First-principles data

crystal & symmetry & method & result \\
\hline
tetragonal GaRu$_{5}$Hf$_{2}$Si$_{2}$ & P4/mbm & DFT-r2SCAN & Ga 4p electron count per atom (filled states) 2.2; occupied Ga 4p band centre relative to E$_{F}$ -3.25 eV; Si 3p electron count per atom (filled states) 2.6; occupied Si 3p band centre relative to E$_{F}$ -4.68 eV \\
tetragonal PtZnTeO$_{6}$ & P4$_{2}$nm & DFT-r2SCAN & Te 5p electron count per atom (filled states) 1.3; normalized first moment of the occupied Te 5p projected density of states about the VBM -6.50 eV; O 2p electron count per atom (filled states) 5.0; normalized first moment of the occupied O 2p projected density of states about the VBM -3.79 eV \\
La2ZnSnBi3 & P-4m2 & r2SCAN+rVV10 & La 5d electron count per atom (filled states) 2.2; La 4f electron count per atom (filled states) 0.2; occupied La 4f band centre relative to E$_{F}$ -1.17 eV; Zn 3d electron count per atom (filled states) 9.9; occupied Zn 3d band centre relative to E$_{F}$ -7.66 eV; Sn 5s electron count per atom (filled states) 1.5 \\
orthorhombic Li$_{2}$CsBr$_{3}$ & Immm & r2SCAN+rVV10 & Cs 5p electron count per atom (filled states) 6.0; normalized first moment of the occupied Cs 5p projected density of states about the VBM -6.68 eV; Br 4p electron count per atom (filled states) 5.8; normalized first moment of the occupied Br 4p projected density of states about the VBM -1.25 eV \\
triclinic La$_{2}$W$_{2}$O$_{13}$Te$_{2}$ & P$\bar{1}$ & DFT-r2SCAN & Te 5s electron count per atom (filled states) 1.3; normalized first moment of the occupied Te 5s projected density of states about the VBM -7.76 eV; Te 5p electron count per atom (filled states) 1.9; normalized first moment of the occupied Te 5p projected density of states about the VBM -3.85 eV; O 2p electron count per atom (filled states) 4.8; normalized first moment of the occupied O 2p projected density of states about the VBM -2.32 eV \\
triclinic MnAg$_{2}$RbCl$_{6}$ & P$\bar{1}$ & r2SCAN+U+rVV10 & Rb 4p electron count per atom (filled states) 6.0; normalized first moment of the occupied Rb 4p projected density of states about the VBM -9.75 eV; Ag 4d electron count per atom (filled states) 9.7; normalized first moment of the occupied Ag 4d projected density of states about the VBM -2.62 eV; Mn 3d electron count per atom (filled states) 5.2; normalized first moment of the occupied Mn 3d projected density of states about the VBM -2.98 eV \\
monoclinic C$_{8}$H$_{4}$Cu$_{3}$IN$_{8}$ & C2/m & r2SCAN+rVV10 & Cu 3d electron count per atom (filled states) 9.7; normalized first moment of the occupied Cu 3d projected density of states about the VBM -1.41 eV; C 2p electron count per atom (filled states) 2.5; normalized first moment of the occupied C 2p projected density of states about the VBM -5.92 eV; N 2p electron count per atom (filled states) 3.0; normalized first moment of the occupied N 2p projected density of states about the VBM -5.82 eV \\
rhombohedral Ti$_{3}$CoCu$_{2}$S$_{8}$ & R$\bar{3}$m & DFT-r2SCAN & Cu 3d electron count per atom (filled states) 9.6; occupied Cu 3d band centre relative to E$_{F}$ -2.61 eV; Co 3d electron count per atom (filled states) 7.7; occupied Co 3d band centre relative to E$_{F}$ -1.88 eV; Ti 3d electron count per atom (filled states) 2.6; occupied Ti 3d band centre relative to E$_{F}$ -3.46 eV \\
orthorhombic Ti$_{4}$CBi$_{2}$ & Pbam & DFT-r2SCAN & Ti 3d electron count per atom (filled states) 2.9; occupied Ti 3d band centre relative to E$_{F}$ -1.90 eV; C 2p electron count per atom (filled states) 3.4; occupied C 2p band centre relative to E$_{F}$ -3.76 eV; Bi 6s electron count per atom (filled states) 1.7; occupied Bi 6s band centre relative to E$_{F}$ -11.71 eV \\
tetragonal Ir$_{4}$CoSc$_{5}$ & P4/mmm & DFT-r2SCAN & Sc 3d electron count per atom (filled states) 1.9; occupied Sc 3d band centre relative to E$_{F}$ -2.66 eV; Co 3d electron count per atom (filled states) 7.9; occupied Co 3d band centre relative to E$_{F}$ -1.89 eV; Ir 5d electron count per atom (filled states) 8.1; occupied Ir 5d band centre relative to E$_{F}$ -2.99 eV \\
tetragonal CuIr$_{3}$Sr$_{2}$As$_{4}$ & P$\bar{4}$m2 & DFT-r2SCAN & As 4p electron count per atom (filled states) 3.8; occupied As 4p band centre relative to E$_{F}$ -4.26 eV \\
HgNiGe2O6 & C2/c & r2SCAN+U & Hg 5d electron count per atom (filled states) 9.9; normalized first moment of the occupied Hg 5d projected density of states about the VBM -4.84 eV; Ni 3d electron count per atom (filled states) 8.2; normalized first moment of the occupied Ni 3d projected density of states about the VBM -2.30 eV; Ge 4s electron count per atom (filled states) 0.5; normalized first moment of the occupied Ge 4s projected density of states about the VBM -7.73 eV \\
Li2Cd(CO3)2 & R-3 & r2SCAN+rVV10 & Cd 4d electron count per atom (filled states) 10; normalized first moment of the occupied Cd 4d projected density of states about the VBM -6.17 eV; C 2p electron count per atom (filled states) 1.4; normalized first moment of the occupied C 2p projected density of states about the VBM -6.19 eV; O 2p electron count per atom (filled states) 4.9; normalized first moment of the occupied O 2p projected density of states about the VBM -3.35 eV \\
tetragonal Pd$_{6}$GeBi & P4/mmm & DFT-r2SCAN & Pd 4d electron count per atom (filled states) 9.3; occupied Pd 4d band centre relative to E$_{F}$ -3.11 eV; Ge 4s electron count per atom (filled states) 1.5; occupied Ge 4s band centre relative to E$_{F}$ -8.99 eV; Ge 4p electron count per atom (filled states) 2.5; occupied Ge 4p band centre relative to E$_{F}$ -4.78 eV \\
ScZr2Co & Pnma & DFT-r2SCAN & Sc 3d electron count per atom (filled states) 1.8; occupied Sc 3d band centre relative to E$_{F}$ -1.43 eV; Zr 4d electron count per atom (filled states) 3.2; occupied Zr 4d band centre relative to E$_{F}$ -1.71 eV; Co 3d electron count per atom (filled states) 7.9; occupied Co 3d band centre relative to E$_{F}$ -2.03 eV \\
FrNa$_{4}$I$_{5}$ & #12 & r2SCAN+rVV10 & I 5p electron count per atom (filled states) 5.7; normalized first moment of the occupied I 5p projected density of states about the VBM -0.83 eV \\
orthorhombic CuPd$_{3}$Ba$_{4}$ & Pmm2 & DFT-r2SCAN & Ba 5p electron count per atom (filled states) 6.0; occupied Ba 5p band centre relative to E$_{F}$ -14.12 eV; Pd 4d electron count per atom (filled states) 9.7; occupied Pd 4d band centre relative to E$_{F}$ -2.68 eV; Cu 3d electron count per atom (filled states) 9.9; occupied Cu 3d band centre relative to E$_{F}$ -2.81 eV \\
cubic plutonium monobismuthide (PuBi) & Fm$\bar{3}$m & r2SCAN+rVV10 & Pu 6d electron count per atom (filled states) 2.1; Pu 5f electron count per atom (filled states) 5.3; occupied Pu 5f band centre relative to E$_{F}$ -1.29 eV; Bi 6s electron count per atom (filled states) 1.5; occupied Bi 6s band centre relative to E$_{F}$ -10.53 eV; Bi 6p electron count per atom (filled states) 3.5 \\
rhombohedral Ga$_{3}$TcMg$_{2}$ & R$\bar{3}$m & DFT-r2SCAN & Tc 4d electron count per atom (filled states) 6.5; occupied Tc 4d band centre relative to E$_{F}$ -2.19 eV; Ga 4s electron count per atom (filled states) 1.2; occupied Ga 4s band centre relative to E$_{F}$ -6.97 eV; Ga 4p electron count per atom (filled states) 2.6; occupied Ga 4p band centre relative to E$_{F}$ -3.90 eV \\
monoclinic LiK$_{2}$BP$_{2}$O$_{8}$ & P2$_{1}$/c & DFT-r2SCAN & K 3p electron count per atom (filled states) 6.0; normalized first moment of the occupied K 3p projected density of states about the VBM -11.04 eV; B 2p electron count per atom (filled states) 1.1; normalized first moment of the occupied B 2p projected density of states about the VBM -6.75 eV; P 3p electron count per atom (filled states) 1.1; normalized first moment of the occupied P 3p projected density of states about the VBM -4.98 eV \\
monoclinic Ga$_{2}$Mg$_{3}$Ca$_{2}$ & C2/m & DFT-r2SCAN & Ga 4s electron count per atom (filled states) 1.7; occupied Ga 4s band centre relative to E$_{F}$ -6.11 eV; Ga 4p electron count per atom (filled states) 3.6; occupied Ga 4p band centre relative to E$_{F}$ -1.89 eV \\
Bi(TeO3)I & P21/c & r2SCAN+rVV10 & Bi 6s electron count per atom (filled states) 1.9; normalized first moment of the occupied Bi 6s projected density of states about the VBM -8.87 eV; Bi 6p electron count per atom (filled states) 1.5; normalized first moment of the occupied Bi 6p projected density of states about the VBM -4.13 eV; Te 5s electron count per atom (filled states) 1.4; normalized first moment of the occupied Te 5s projected density of states about the VBM -8.84 eV \\
tetragonal Pt$_{7}$Ti & I4/mmm & DFT-r2SCAN & Ti 3d electron count per atom (filled states) 2.7; occupied Ti 3d band centre relative to E$_{F}$ -3.26 eV; Pt 5d electron count per atom (filled states) 8.9; occupied Pt 5d band centre relative to E$_{F}$ -3.64 eV \\
orthorhombic C$_{9}$H$_{11}$ClCu$_{2}$O$_{10}$ & Cmcm & r2SCAN+rVV10 & Cu 3d electron count per atom (filled states) 9.2; normalized first moment of the occupied Cu 3d projected density of states about the VBM -1.96 eV; H 1s electron count per atom (filled states) 0.4; normalized first moment of the occupied H 1s projected density of states about the VBM -7.03 eV; C 2p electron count per atom (filled states) 2.5; normalized first moment of the occupied C 2p projected density of states about the VBM -5.08 eV \\